triclinic Ta2MnSe4 (tantalum manganese selenide) [P-1], W on the Mn site (W_{Mn}), on 1 of 4 sublattice sites
functional: HISS
net spin moment of the cell: 5.195 μB
largest spin moment on one atom: 4.439 μB

trigonal RbAgSiF6 [P312], neutral interstitial H atom (H_{i}), simulation box of 27 atoms
functional: PBEsol
net spin moment of the cell: 1 μB
largest spin moment on one atom: 0.147 μB

CuAu-ordered CuAlSe2 [P-4m2], Ni substituting for Cu, 1 in 8
functional: vdW-DF2
net spin moment of the cell: 1 μB
largest spin moment on one atom: 0.575 μB

thortveitite (scandium disilicate) [C2/m], Cr on the Si site (Cr_{Si}), on 1 of 8 sublattice sites
functional: LDA
net spin moment of the cell: 2 μB
largest spin moment on one atom: 1.674 μB

monoclinic SrBiO2Cl [P2_1/m], neutral interstitial Cl (Cl_{i}), simulation box of 30 atoms
functional: r2SCAN+D3(BJ)
net spin moment of the cell: 1 μB
largest spin moment on one atom: 0.162 μB

HgO [P3221], Cu substituting for Hg, 1 in 12
functional: MGGAC
net spin moment of the cell: 0.997 μB
largest spin moment on one atom: 0.688 μB

CoAuAgSn2 [P3m1], neutral Au vacancy, 30-atom cell
functional: HSE06
remark: doubtful
net spin moment of the cell: 6.748 μB

Cu3V2O8 [P21/c], Ga substituting for Cu (site 1 of 2), 1 in 6
functional: r2SCAN
remark: not the ground state
net spin moment of the cell: 4 μB
largest spin moment on one atom: 0.621 μB

cubic aluminum nitride (AlN) [F-43m], Zr on the Al site (Zr_{Al}), on 1 of 27 sublattice sites
functional: r2SCAN+rVV10
remark: doubtful
net spin moment of the cell: 0.333 μB
largest spin moment on one atom: 0.027 μB

monoclinic GeSb4S7 [P2_1/m], P on the S site (P_{S}) (site 6 of 7), on 1 of 28 sublattice sites
functional: LDA
remark: doubtful: the moment doesn't fit the electron count, so bands are partly filled on this k-mesh
net spin moment of the cell: 0.643 μB
largest spin moment on one atom: 0.135 μB

LiVF6 [C2/m], neutral F vacancy (site 1 of 2), 32-atom cell
functional: PBEsol+SOC
net spin moment of the cell: 0.995 μB
largest spin moment on one atom: 0.586 μB
largest orbital moment on one atom, in size: 0.040 μB

triclinic In2SiO5 [P-1], neutral Si vacancy (V_{Si}) (site 1 of 2), simulation box of 32 atoms
functional: r2SCAN
net spin moment of the cell: 4 μB
largest spin moment on one atom: 0.950 μB

namansilite (NaMnSi2O6), Sn on the Mn site (Sn_{Mn}), on 1 of 4 sublattice sites
functional: optPBE-vdW
net spin moment of the cell: 13 μB
largest spin moment on one atom: 4.397 μB

α-cristobalite GeO2 [P41212], neutral Ge vacancy, 24-atom cell
functional: LDA
net spin moment of the cell: 4 μB
largest spin moment on one atom: 0.949 μB

rhombohedral SrBiFeTiO6 [R3], N on the O site (N_{O}) (next to 1 Fe and 1 Ti), on 1 of 24 sublattice sites
functional: r2SCAN+rVV10
remark: not the ground state
net spin moment of the cell: 19 μB
largest spin moment on one atom: 4.003 μB

rhombohedral thallium arsenic selenide (Tl3AsSe3) [R3m], neutral As on the Se site (As_{Se}), simulation box of 28 atoms
functional: r2SCAN
net spin moment of the cell: 0.999 μB
largest spin moment on one atom: 0.271 μB

rhombohedral cesium hexachloroniobate(V) (CsNbCl6) [R-3m], Zr on the Nb site (Zr_{Nb}), on 1 of 4 sublattice sites
functional: PBEsol
net spin moment of the cell: 0.996 μB
largest spin moment on one atom: 0.099 μB

akimotoite (MgSiO3) [R-3], W substituting for Mg, 1 in 14
functional: r2SCAN
net spin moment of the cell: 2 μB

Zn2SiO4 [I-42d], Au substituting for Si, 1 in 4
functional: PBEsol
net spin moment of the cell: 0.999 μB
largest spin moment on one atom: 0.271 μB

monoclinic Cs2NaLi3As2 (cesium sodium lithium arsenide) [Pm], Sr on the Na site (Sr_{Na}), on 1 of 4 sublattice sites
functional: mBEEF
remark: doubtful: the moment doesn't fit the electron count, so bands are partly filled on this k-mesh
net spin moment of the cell: 0.750 μB
largest spin moment on one atom: 0.043 μB

TaCo2Ga [Fm-3m], Nb substituting for Ta, 1 in 8
functional: PBEsol
remark: doubtful: the smearing may have much effect on the result
net spin moment of the cell: 15.6 μB
largest spin moment on one atom: 0.998 μB

AgAlO2 [P63/mmc], Fe substituting for Ag, 1 in 8
functional: PBEsol
net spin moment of the cell: 3 μB
largest spin moment on one atom: 2.739 μB

Ca2YCu2 [P4/mbm], Mn substituting for Cu, 1 in 12
functional: vdW-DF-C09
remark: doubtful
net spin moment of the cell: 3.309 μB

beta-yttrium disilicate, Li on the Si site (Li_{Si}), on 1 of 6 sublattice sites
functional: GAM
net spin moment of the cell: 3 μB
largest spin moment on one atom: 0.697 μB